formula  symmetry  functional  heat of formation [eV/atom]
monoclinic Cl8 Fe2 Fr1 Na1  C2/m, no. 12  r²SCAN+U+rVV10  -1.44
EuNiAl4Si2  P4/mmm  DFT (r2SCAN)  -0.48
orthorhombic Ag2 Ba5 O1 Rh1  Cmc21, no. 36  DFT (r2SCAN)  -0.76
tetragonal As4 Cu3 Mg1 Sr2  P-4m2, no. 115  DFT (r2SCAN)  -0.71
NaIn2CrF6  Fm-3m  r²SCAN+U  -2.56
monoclinic Co2 Nb1 Si2 V1  Pm, no. 6  DFT (r2SCAN)  -0.56
rhombohedral Bi1 Ho3 K4 Te8  R-3m, no. 166  r²SCAN+rVV10  -1.42
monoclinic Pb5 Se6 Sr1  C2/m, no. 12  r²SCAN+rVV10  -0.95